{"formula": "Si(100)-(2×1):H, one H per surface dimer atom", "case": "reaction Si-H* + SiHCl3 → Si-SiHCl2* + HCl (ligand exchange on a hydrogen-ended surface), 1.18 nm² surface cell", "xc": "transition-state theory on r²SCAN+rVV10", "remark": "not checked against measurements", "log10 of the rate of crossing the barrier in s⁻¹ (from the gas at 1 Torr, per free site, 100 °C)": -20.6, "log10 of the rate of crossing the barrier in s⁻¹ (from the gas at 1 Torr, per free site, 200 °C)": -15.9, "log10 of the rate of crossing the barrier in s⁻¹ (from the gas at 1 Torr, per free site, 300 °C)": -12.8, "log10 of the rate of crossing the barrier in s⁻¹ (from the gas at 1 Torr, per free site, 400 °C)": -10.5, "log10 of the rate constant of crossing the barrier in s⁻¹ (from the adsorbed state, 100 °C)": -12.5, "log10 of the rate constant of crossing the barrier in s⁻¹ (from the adsorbed state, 200 °C)": -7.2}
{"formula": "(101) surface of α-cristobalite SiO2 with a single-silanol density of 4.9 nm⁻²", "case": "etch step (*O)3Ge(OH) + HF(g) → (*O)3GeF + H2O(g) (HF replacing OH; Ge in place of the reacting Si atom), 1.63 nm² surface cell", "xc": "transition-state theory on HSE06-D3(BJ)//r²SCAN+rVV10", "remark": "r2SCAN+rVV10 missed its lab check on barriers", "log10 of the rate of crossing the barrier in s⁻¹ (from the gas at 1 Torr, per free site, 25 °C)": -4.0, "log10 of the rate of crossing the barrier in s⁻¹ (from the gas at 1 Torr, per free site, 250 °C)": -1.4, "log10 of the rate of crossing the barrier in s⁻¹ (from the gas at 1 Torr, per free site, 600 °C)": 0.1, "log10 of the rate constant of crossing the barrier in s⁻¹ (from the adsorbed state, 25 °C)": -3.5, "log10 of the rate constant of crossing the barrier in s⁻¹ (from the adsorbed state, 250 °C)": 3.3, "log10 of the rate constant of crossing the barrier in s⁻¹ (from the adsorbed state, 600 °C)": 6.9}
{"formula": "H-covered InN(0001)-(2×2) surface with N adatoms", "case": "reaction In(CH3)3(g) + H* → In(CH3)2* + CH4(g) (exchange with a surface group; the molecule's C atom bonds to the surface group's H atom, and the rest of the molecule stays on the surface) at a surface N adatom, 1.30 nm² surface cell", "xc": "transition-state theory on rev-vdW-DF2//r²SCAN+rVV10", "remark": "not checked against measurements", "log10 of the rate of crossing the barrier in s⁻¹ (from the gas at 1 Torr, per free site, 400 °C)": -3.2, "log10 of the rate of crossing the barrier in s⁻¹ (from the gas at 1 Torr, per free site, 550 °C)": -2.5, "log10 of the rate of crossing the barrier in s⁻¹ (from the gas at 1 Torr, per free site, 700 °C)": -1.9, "log10 of the rate constant of crossing the barrier in s⁻¹ (from the adsorbed state, 400 °C)": 5.9, "log10 of the rate constant of crossing the barrier in s⁻¹ (from the adsorbed state, 550 °C)": 7.1, "log10 of the rate constant of crossing the barrier in s⁻¹ (from the adsorbed state, 700 °C)": 8.0}
{"formula": "unpassivated, adsorbate-free Si(001) surface, 2×1", "case": "reaction Ge2H6(g) → Ge2H5* + H* (dissociative adsorption) at neighbouring atoms of two dimers in one row (bare Ge and bare Ge), 2.36 nm² surface cell", "xc": "transition-state theory on HSE06-D3(BJ)//r²SCAN+rVV10", "remark": "r2SCAN+rVV10 missed its lab check on barriers", "log10 of the rate of crossing the barrier in s⁻¹ (from the gas at 1 Torr, per free site, 400 °C)": 3.6, "log10 of the rate of crossing the barrier in s⁻¹ (from the gas at 1 Torr, per free site, 600 °C)": 3.0, "log10 of the rate of crossing the barrier in s⁻¹ (from the gas at 1 Torr, per free site, 800 °C)": 2.7, "log10 of the rate of crossing the barrier in s⁻¹ (from the gas at 1 Torr, per free site, 1000 °C)": 2.5, "log10 of the rate constant of crossing the barrier in s⁻¹ (from the adsorbed state, 400 °C)": 9.1, "log10 of the rate constant of crossing the barrier in s⁻¹ (from the adsorbed state, 600 °C)": 9.7}